Formula  Symmetry  Case  Method  Remark  Result
Heusler CeCu2In  -  Au_{Cu} center, 1-in-16 replacement  DFT (r2SCAN)  doubtful: it includes the strain energy of another functional's geometry  substitution energy -0.72 eV
Ac2Cu2O5(110) surface  C2/m, no. 12  thickness t = 7.8 Å  DFT (r2SCAN)  -  surface energy 0.94 J/m2
Fe2IrRh6(001) surface  C2/m, no. 12  thickness t = 19.3 Å  DFT (LDA)  -  density of states within about 0.2 eV of the Fermi level 1.393 states/eV per atom; spin polarisation near the Fermi level 13.03 %; largest spin moment on one atom 3.006 μB
ordered CdSe0.6Te0.4(010) surface  R3m, no. 160  thickness t = 8.8 Å  hybrid DFT (HSE06)  -  mean distance to the nearest neighbour 2.646 Å; distance between the film's outermost nuclei 7.518 Å; shortest distance between two atoms 2.591 Å
Sc3Pd2Zn  P4/mmm  (110) surface, 4.7 Å film  DFT (PBEsol)  -  surface energy 1.38 J/m2
TaPt(110) surface  P4/nmm, no. 129  thickness t = 7.1 Å  DFT (r2SCAN)  -  mean distance to the nearest neighbour 2.620 Å; distance between the film's outermost nuclei 4.774 Å; shortest distance between two atoms 2.595 Å
Ti3W3Al2(10-10) surface  R32, no. 155  thickness t = 8.2 Å  DFT (r2SCAN)  -  mean distance to the nearest neighbour 2.569 Å; distance between the film's outermost nuclei 6.809 Å; shortest distance between two atoms 2.497 Å
TiNb3Al8  Cm  -  MACE-MPA-0 (machine-learned potential)  -  energy of formation -0.38 eV/atom
Nb4Ag3  P6/mmm, no. 191  -  DFT (r2SCAN)  -  volume 17.7 Å³/atom
Ti2TaNb8  C2/m, no. 12  -  PET-OMat-S (machine-learned potential)  -  energy of formation 0.02 eV/atom
fcc iridium  -  Ir_{i}^{×} center, supercell size: 27 atoms, reference: pure elements  TPSS  doubtful: it includes the strain energy of another functional's geometry  defect formation energy 11.90 eV
CaLaIrCu(110) surface  Amm2, no. 38  thickness t = 8.6 Å  PET-OMat-S (machine-learned potential)  -  surface energy 0.75 J/m2